First-principles data

Within DFT (PBEsol), HfVS₃Te (P3m1) is found to have a magnetic moment of 0.19 μB/atom.
ZrCo₂In (Fm-3m) was studied in DFT (r2SCAN), where its magnetic moment equals 0.29 μB/atom.
Within DFT (r2SCAN), HFeOSe (Pm) (-2% (010) biaxial strain) is found to have a magnetic moment of 0.06 μB/atom.
Within HISS, BiCrCl₆ (C2) (parallel spins) is found to have a magnetic moment of 0.38 μB/atom.